Measurements on bulk NbS2 (2H, P63/mmc) find a band gap of 0 eV (a metal, no gap). At the r2SCAN meta-GGA level, a 2D form of hexagonal niobium disulphide (P63/mmc, hexagonal) (number of layers: 3) shows a theoretical band-gap energy of 0.00 eV. At the DFT-LDA level, Tl replacing Hg in trigonal Cd2HgTe3 (P3m1, trigonal) (substituted fraction x = 1/4) (remark: doubtful: the moment doesn't fit the electron count, so bands are partly filled on this k-mesh) shows a total spin magnetic moment of the cell of 0.554 μB and a maximum local spin moment of 0.104 μB. At the PET-MAD-S 1.6 (machine-learned potential) level, As replacing Ge in A15 niobium-germanium (Pm-3n, cubic) (substituted fraction x = 1/8) shows a substitution energy E_sub of -0.48 eV. At the DFT (PBEsol) level, the (111) surface of L12 TiCo3 (Pm-3m) (6.1 Å film) shows a maximum local spin moment of 1.349 μB. According to DFT (PBEsol), Ge replacing As in famatinite-type Cu3AsSe4 (substituted fraction x = 1/4) has a density of electronic states g(E) within roughly 0.4 eV on either side of the Fermi level of 0.456 states/eV per atom. At the DFT-LDA level, tetragonal YSc2InN4 (100) (I4/mmm, tetragonal) (9.3 Å thick film) (remark: doubtful: it includes the strain energy of another functional's geometry) shows an E_surf of 1.21 J/m2. At the DFT (PBE) level, a neutral N vacancy in rock-salt ZrN (Fm-3m) (32-atom cell, Zr-rich) shows an E_f of -0.38 eV. At the LAK level, Fe3Co5 (Amm2) (remark: doubtful: it includes the strain energy of another functional's geometry) shows an E_f of 0.12 eV per atom. According to r2SCAN meta-GGA, Ge replacing Al in rhombohedral ordered In0.4Ga0.4Al0.2Sb (R3m, rhombohedral) (substituted fraction x = 1/4) has a substitution energy E_sub of 1.16 eV. According to PET-OMat-S+D3(BJ) (machine-learned potential), monoclinic ordered Sb2Se1.5S0.5Te (Pm, monoclinic) has a shear modulus (VRH average) of 16.20 GPa, a Hill Young's modulus E_H of 41.63 GPa, a max. Γ phonon freq. (computed cell) of 194.4 cm^-1, a ΔH_mix relative to Sb2Se2Te (R3m) and Sb2S2Te (R3m) of 1.515 meV atom⁻¹ and a Hill-averaged Poisson ratio of 0.285. According to DFT (PBEsol), cubic BeFeCoSi (F-43m, cubic) has a B_0 of 250 GPa. According to DFT-LDA, a sheet of GeSb2SeTe3 (Cm) (2 layers) (remark: doubtful) has a work function φ of 4.56 eV. At the DFT (PBEsol) level, orthorhombic RhCuF8 (100) (Imm2, orthorhombic) (6.2 Å thick film) shows a work function φ of 8.39 eV. At the DFT (PBE) level, In replacing Cd in zincblende cadmium(II) oxide (substituted fraction x = 1/16) shows a lattice parameter a of 5.153 Å, an average distance from the impurity site to the 4 nearest atoms of 2.113 Å and a relative change in volume per atom of -0.031 %. At the PET-OMAD-S (machine-learned potential) level, monoclinic ordered Ga0.5Al1.5BN3 (Cm, monoclinic) shows a shear modulus (VRH average) of 91.80 GPa, a Hill Young's modulus E_H of 233.1 GPa, a Hill-averaged Poisson ratio of 0.270, a polycrystalline longitudinal elastic wave velocity v_l of 8.960 km s⁻¹, a transverse elastic wave velocity in the polycrystal of 5.032 km s⁻¹ and a θ_D from the mean sound velocity of 779.4 K. According to DFT (PBEsol), tetragonal Mg4ZrGeO8 (I-4, tetragonal) has a density ρ of 3.563 g/cm^3, a mean NN distance of 1.885 Å, a lattice parameter a of 7.224 Å, a length of lattice vector c of 6.950 Å, a mean bond length at the Ge site for 4-fold coordination of 1.784 Å and a mean bond length at the Zr site for 4-fold coordination of 1.955 Å. According to SCAN, tetragonal ordered Cs0.25K0.5Na0.25 (P4/mmm, tetragonal) (remark: doubtful: it includes the strain energy of another functional's geometry) has a ΔH_mix relative to CsK3 (P4/mmm) and CsNa3 (P4/mmm) of 6.269 meV atom⁻¹. According to DFT (PBE), Cd replacing Fe in rhombohedral ScBi2FeO6 (R3, rhombohedral) (substituted fraction x = 1/4) (remark: doubtful) has a substitution energy E_sub of 1.15 eV. According to DFT (PBE), rhombohedral CoPd (11-20) (R-3m, rhombohedral) (5.4 Å thick film) has a work function φ of 4.54 eV. At the r2SCAN meta-GGA level, a 2D form of ordered MgBr1.5Cl0.5 shows an ionization energy of 7.06 eV. According to DFT (PBE), Zn replacing Al in Ta3AlC2 MAX phase (x_Zn = 25%) has a lattice parameter a of 3.110 Å, a length of lattice vector c of 19.15 Å, an average distance from the impurity site to the 12 nearest atoms of 2.984 Å and a relative change in volume per atom of 0.111 %. According to SevenNet-0 (machine-learned potential), Sn substituting for Al (10-fold site) in PtCuAl4 (R-3m) (1 in 16) has a substitution energy E_sub of 0.42 eV. At the DFT (PBE) level, orthorhombic PtPd5Si3 (Amm2, orthorhombic) shows a cell volume per atom of 14.5 Å³ per atom. At the PBE+D3(BJ) level, a 2D form of 1T-titanium diselenide (P-3m1, trigonal) (number of layers: 3) shows a mean NN distance of 2.543 Å, a thickness d from the bottommost to the topmost atom of 14.99 Å and an average spacing between neighboring layers of 5.924 Å.